DFT results

compound & case & theory & mean 2D Young's modulus [N/m] \\
\hline
ordered MoSe$_{1.5}$S$_{0.5}$ & sheet & Stillinger-Weber (force field) & 99.55 \\